Within TM, In_Cd (site 1 of 3) in Zn2HgCd3S6 (space group No. 156) (substituted fraction x = 1/12) (remark: doubtful: it includes the strain energy of another functional's geometry) is found to have a substitutional energy of 0.82 eV.